Calculated properties

| crystal | space group | system | functional | remark | result |
|---|---|---|---|---|---|
| amorphous mixed oxide of indium, gallium and zinc in the atomic proportions 2:1:2 | - | Zn atom (bonded to 4 O at 1.90 to 2.08 Å) (the higher in coupling of 2 such), defect-free, melt-quenched sample 4 | DFT-r2SCAN | such values missed their lab check; a learned potential made the glass | C_Q (e²qQ/h) of ⁶⁷Zn 18.4 MHz; asymmetry ηQ of the quadrupole coupling tensor 0.72 |
| adsorbate-free Co(0001) surface | - | ordered monolayer of the sulfonic acid C8H18O3S (R-SO3H → RSO3* + ½ H2, R = octyl), 4.76 molecules per square nanometre, with 1 in the computational cell | rev-vdW-DF2 | not checked against measurements | average reaction energy per adsorbate (uncoated surface and gas as reference, negative = favourable) -1.88 eV; SAM formation energy per area vs the unfunctionalized surface and gas-phase precursor (favorable when negative) -8.9 eV/nm²; bare-surface work function Φ0 5.23 eV |
| O_i in amorphous InGaZnO4 with a low mass density of 5.53 g/cm³ | - | site forming a peroxide in charge state 0, one O bonded to Ga (1.99 Å) and two Zn (2.10 and 2.43 Å), the other to two Zn (1.98 and 2.01 Å) | HSE06 (relaxed in HSE06) | a learned potential made the glass; not checked against measurements, and a related check on crystals missed; the RPA puts such levels lower in energy; one site in one model | transition level (0/2-) below Ec 1.03 eV |
| t-ZrO2:Er (P42/nmc) with 12.5% Er on the cation sublattice and 3.12% charge-compensating V_O on the O sublattice | - | relaxed lattice parameters and positions (zero stress), one Zr28Er4O62 SQS, no configurational averaging | DFT-HSE06 | not checked against measurements | shortest edge length of the pseudo-cubic unit cell 5.122 Å; pseudocubic lattice parameter bpc, with apc ≤ bpc ≤ cpc 5.123 Å; maximum pseudocubic lattice parameter 5.151 Å |
| Ge(100)-(2×1), with one H on each dimer atom | - | etch step (*Ge)2(*GeH)GeF + HF(g) → (*Ge)2GeF2 + *GeH2 (HF breaking the Ge-Ge dimer bond), 1.28 nm² cell | HSE06-D3(BJ)//r²SCAN+rVV10 | r2SCAN+rVV10 missed its lab check on barriers | activation energy Ea with respect to the adsorbed reactant state 1.49 eV; ΔETS vs. isolated reactants 1.07 eV; activation energy of the reverse reaction 1.57 eV |
| a-Si3N4 with 4.3 NH2/nm² and 4.3 NH/nm² | - | reaction N-H* + Hf(MeCp)2Me2 → N-Hf(MeCp)Me2* + MeCpH (Hf(MeCp)2Me2 = dimethylbis(methylcyclopentadienyl)hafnium), surface cell area 2.33 nm² | optB88-vdW//r²SCAN+rVV10 | not checked against measurements; its edge-sharing tetrahedra may be unusually reactive; one patch of a glass that a learned potential made; the slab has a lower form | ΔEr for forming the adsorbed products from the non-interacting reactants -0.53 eV; ΔE, separated reactants → separated products 0.14 eV; reaction energy for desorption of the gaseous product 0.67 eV |
| reduction half-reaction [Ru(OH)3(H2O)3]⁺ + H⁺ + e⁻ ⇌ [Ru(OH)2(H2O)4]⁺ in aqueous solution | - | - | r²SCAN-D4/SMD//B3LYP-D4 with no outer waters | the same calculation in ωB97M-V/SMD missed its lab check; the method's mean absolute error on like measurements is 0.26 V | standard electrode potential relative to the standard hydrogen electrode (SHE) 0.38 V |
| C | Fd-3m | intrinsic stacking fault (ISF) on (111), εxx = εyy = +2%, with x and y in the plane | DFT-r2SCAN | not checked against measurements | planar fault energy 410 mJ/m² |
| amorphous Ga2O3 (a-Ga2O3) | - | O atom (bonded to 3 Ga at 1.86 to 1.99 Å), defect-free, melt-quenched sample 4 | DFT-r2SCAN | such values missed their lab check; a learned potential made the glass | oxygen-17 quadrupolar coupling C_Q 5.44 MHz; asymmetry ηQ of the quadrupole coupling tensor 0.67 |
| Se monovacancy in 2% biaxially tensile-strained freestanding single-layer 2H-WSe2 | - | - | DFT-HSE06 | - | stable defect charge q (EF = midgap) 0.00 e; highest accessible stable charge state q 0.00 e; most negative stable charge state -1 e |
| InAs | P63mc | I1 stacking fault on (0001) | PBEsol on r²SCAN geometries | not checked against measurements | planar fault energy -16.2 mJ/m² |
| rhombohedral YOF | R-3m | point defect Ru_Y, chemical potentials referenced to the elemental phases | DFT-HSE06 | a hybrid suits this metal reservoir poorly; not checked against measurements | formation energy for EF in the middle of the band gap 9.42 eV; q minimizing the formation energy E_f(q) at EF = Eg/2 above the VBM 0.00 e; defect formation energy of the +3 charge state for EF at the valence band edge 3.56 eV; defect formation energy of the +2 charge state for EF at the valence band edge 4.55 eV; defect formation energy of the +1 charge state for EF at the valence band edge 6.50 eV; defect formation energy of the 0 charge state for EF at the valence band edge 9.42 eV |